Simulation summary

Phosphorus replacing nitrogen (P(N)) in Sc2C3N6 (R-3c) was studied in r2SCAN with HSE06 band edges (remark: further charges may be stable), where its unpaired electron count at charge +4 equals 0.00, its unpaired electron count at charge +2 equals 0.00, its unpaired electron count at charge +1 equals 1 and its unpaired electron count at charge 0 equals 0.00. Li on Mg's site in MgCd4S5 (I-4) was studied in r2SCAN+rVV10 with HSE06 band edges, where its unpaired electron count at charge +1 equals 0.00, its unpaired electron count at charge 0 equals 1 and its unpaired electron count at charge -1 equals 0.00.